Calculated properties

formula  symmetry  system  method  remark  energy of formation [eV]
Ca5Mg  P-6m2  neutral H_{i}, 24-atom simulation cell, Mg-rich chemical potentials  PBEsol  -  -0.89
CdSnSiO5  C2/c  neutral V_{Si}, 48-atom cell, μ_i = μ_i(pure element)  HSE06  -  13.48
Ti5NbC2N4  P3m1  neutral V_{N} (site 2 of 4), 48-atom cell, μ_i = μ_i(pure element)  HSE06  doubtful: it includes the strain energy of another functional's geometry  1.82
Ti4Pd5Zn  P4/mmm  neutral V_{Ti} (site 2 of 2), 40-atom cell, μ_i = μ_i(pure element)  PET-MAD-S 1.6 (machine-learned potential)  -  1.75